We ran r2SCAN meta-GGA on Nb$_{5}$Sn$_{3}$ (#140) and found that its E$_{form}$ is -0.2 eV per atom.